Computed values

| compound | space group | case | method | remark | result |
|---|---|---|---|---|---|
| freestanding (101)-oriented tetragonal Hf0.5Zr0.5O2 (P42/nmc) thin film with a thickness of 6 cation layers | - | indexed on a 3.6 × 3.6 × 5.2 Å cell, Hf and Zr in alternate planes, with 2 H2O taken up on each face, doped with 2 Y for Hf and 1 O vacancy per 45 Å² cell, dopants in the middle layers | r2SCAN+rVV10 | not checked against measurements; sensitive to the arrangement of H | mean change on doping in the bond vectors of cation layer 1 (counted from the face with the higher vacuum level before doping) 0.13 Å; mean change on doping in the bond vectors of cation layer 2 (counted from the face with the higher vacuum level before doping) 0.27 Å; mean change on doping in the bond vectors of cation layer 3 (counted from the face with the higher vacuum level before doping) 0.45 Å; mean change on doping in the bond vectors of cation layer 4 (counted from the face with the higher vacuum level before doping) 0.44 Å; mean change on doping in the bond vectors of cation layer 5 (counted from the face with the higher vacuum level before doping) 0.11 Å; mean change on doping in the bond vectors of cation layer 6 (counted from the face with the higher vacuum level before doping) 0.08 Å |
| bulk Ni | Fm-3m | etch reaction Ni(s) + 2 HCl(g) + 2 N2H4(g) → NiCl2(N2H4)2(g) + H2(g) | r2SCAN+rVV10 | another spin state is close in energy | overall reaction energy per atom removed -1.81 eV |
| reaction Si2Cl6* → SiCl2SiCl3* + Cl* on Si-terminated tetragonal MoSi2(112) precovered with 3.0 (Cp) per nm² | - | slab cell with a surface area of 1.65 nm² | optB88-vdW//rev-vdW-DF2 | the same calculation in rev-vdW-DF2 missed its lab check on clean surfaces' barriers; the layer rearranges into a higher form than its reference, and a lower one may exist; the search may have missed a lower arrangement of the layer | activation barrier from the adsorbed reactant 0.92 eV; energy of the transition state relative to the gas-phase reactant 0.07 eV |
| a-Ga-Zn-O (cation ratio Ga:Zn = 5:1) | - | Ga atom (with a share of the trapped electrons; neighbours O at 1.85, 1.90 and 1.92 Å; nearest metal Ga at 2.45 Å; 1.62 Å from the defect) at an O vacancy with one H 2.1 Å away (charge -1; as H on metal; the missing O was bonded to 3 Ga; the metals nearest to the vacant site are Ga at 1.5 Å, Ga at 1.6 Å, Ga at 2.1 Å, Ga at 3.2 Å and Zn at 3.3 Å) | LAK on r2SCAN geometries | such values missed their lab check; a learned potential made the glass; metals trap two of the electrons | quadrupole coupling C_Q of ⁷¹Ga -23.7 MHz; field-gradient asymmetry η 0.67 |
| β-Si3N4(0001) slab terminated by 6.0 OH and 6.0 NH per square nanometer of surface | - | Al atom (bonded to 2 C and Cl, and to O of the surface) of intact adsorbed AlMe2Cl, adsorbed at an areal density of 0.67/nm² | r2SCAN ΔSCF on r2SCAN+rVV10 geometries | not checked against measurements; the surface is metastable, as it has a lower form; a bond of the surface opens | core-level Al 2p3/2 binding-energy shift (relative to Al bonded to 2 C and Cl in gaseous AlMe2Cl) -2.42 eV; initial-state part of the Al 2p3/2 shift (relative to Al bonded to 2 C and Cl in gaseous AlMe2Cl) -1.31 eV; final-state (screening) part of the Al 2p3/2 shift (relative to Al bonded to 2 C and Cl in gaseous AlMe2Cl) -1.11 eV |
| baddeleyite-type hafnia | - | Ta-on-Hf substitution complexed with a S-on-O substitution, charge state 0, total spin 1/2, O site with CN = 3 (avg. O–Hf 2.08 Å), point group ≈ C1 | DD-PBE0 on HSE06 geometries | - | net spin on all the Hf atoms 0.08 electrons; net spin on all the O atoms 0.23 electrons; net spin on all the S atoms 0.03 electrons; net spin on all the Ta atoms 0.66 electrons |
| alpha-aluminum oxide | R-3c | La-on-Al substitution complexed with a Ga-on-Al substitution, charge +2, spin 1, about C1 symmetry, nucleus: O with 2 Al at 1.89 to 1.94 Å, 1 Ga at 1.94 Å, 1 O at 2.17 Å and 1 La at 2.23 Å, 2.17 Å from the atom with the most spin | r2SCAN on HSE06 geometries | - | quadrupole coupling eQVzz/h of ¹⁷O -3.45 MHz; net spin on the atom (in its Voronoi cell) 0.277 electrons |
| ZnTe (zinc telluride) | F-43m | (100)-oriented surface, 18.3 Å slab, relaxed in a 1×1 cell, cut between planes 1.53 Å apart, Zn-terminated face (other face Te-terminated), outermost Te atom | DFT (r2SCAN) | the clean faces are a reconstruction, which may need heat to form; may depend on the slab's thickness | outward displacement from the bulk site 0.31 Å; lateral displacement from the bulk site 0.06 Å; Bader charge -0.55 e; shortest Te-Zn distance 2.71 Å |
| amorphous SiO2 with 4.1 × 10¹⁴ F atoms/cm² | - | etch step (*O)SiF3 + HF(g) + NH3(g) → *OH + NH3(g) + SiF4(g) (HF breaking the last Si-O back bond, with NH3 as the proton's relay; once the site has reacted with 2 HF), surface Si with pre-reaction bonds to F of 1.56, 1.57 and 1.57 Å and to O of 1.60 Å, of which the 1.60 Å one breaks, lateral cell area 1.45 nm² | HSE06-D3(BJ)//r2SCAN+rVV10 with a ωB97M-V cluster correction | r2SCAN+rVV10 missed its lab check on barriers; a barrierless path may exist; a higher saddle may lie on the way; one patch of a glass that a learned potential made; one site of one small amorphous model; the saddle covers only a later part of the step; the surface is metastable, as it has a lower form | transition-state energy (relative to the separated reactants) -0.61 eV |
| the third transition state in the aqueous cleavage of the Si-H bond of Si(OH)3-H by acid hydrolysis with H3O⁺ | - | 3 further explicit waters, etchant at 1 mol/L, associative path; at this point: Si-H breaks and 2 H transfers | ωB97M-V/SMD//B3LYP-D4 | - | Si-H Wiberg bond order (bond to the leaving group) 0.35; intrinsic atomic orbital charge on the central Si 1.82 e; intrinsic atomic orbital charge on the leaving H -0.24 e |
| TiC | Fm-3m | N trapped at a vacancy of Ti, N next to 5 Ti, host C displaced off the lattice sites, including the vacancy's formation, N taken from NH3 with release of H2, removed Ti referred to the pure element | r2SCAN+rVV10 on rescaled r2SCAN geometries | not checked against measurements | solution energy (without zero-point energy) 5.20 eV; solution energy (with zero-point energy from r2SCAN) 4.78 eV |
| uncovered (111) face of copper | - | Sc atom (bonded to H and 11 C, and to Cu of the surface) of intact adsorbed ScCp3, adsorbed at an areal density of 1.14/nm² | RPBE ΔSCF on r2SCAN+rVV10 geometries | not checked against measurements; partly dissociated, with a bond stretched by over 18%; less sure for a transition metal in a compound | core-level Sc 2p3/2 binding-energy shift (relative to Sc bonded to 15 C in gaseous ScCp3, after adding the adsorbate-free surface's work function) -1.52 eV |